With HSE06, we obtain for In4Ga3P3As4 (R3m, no. 160) (under 6 GPa) a unit-cell edge length a of 4.020 angstrom, a unit-cell parameter c of 69.35 angstrom, a mass per unit volume of 5.446 g/cm^3, a mean distance to the closest neighbouring atom of 2.425 angstrom, a d_min(As–first shell) of 2.392 angstrom and a maximum distance from As to its first-shell neighbors of 2.577 angstrom.